{"formula": "clean Ge(111)-(2×2) with adatoms", "case": "reaction GeCl4(g) → GeCl3* + Cl* (dissociative adsorption; GeCl3 goes to the Ge rest atom and Cl to the Ge adatom) at an adatom and the nearest rest atom (bare Ge and bare Ge), periodic surface cell, 1.66 nm²", "xc": "r2SCAN+rVV10", "zero-point vibrational contribution to ΔE_ads in the pre-reaction state [eV]": 0.00, "ZPE(product) − ZPE(separated reactants) [eV]": 0.02}